Computed values

r2SCAN ΔSCF on r2SCAN+rVV10 geometries run on clean Ti(0001), O atom (in CHO2; bonded to C, and to 3 Ti of the surface; one of 2 alike) of reacted HCOOH (split into CHO2 (on Ti) and H (on Ti)), 0.84 nm⁻² coverage (remark: not checked against measurements; other products may be lower) finished: ΔBE(O 1s) vs. O bonded to C in HCOOH(g) (adsorbate-free surface work function Φ added) = -2.15 eV, O 1s BE shift, initial-state part (adsorbate-free surface WF added, reference: O bonded to C in gas-phase HCOOH) = 1.92 eV, electronic relaxation part of the work-function-corrected oxygen 1s XPS shift vs. O attached to C in HCOOH vapour (Φ of the adsorbate-free surface added) = -4.07 eV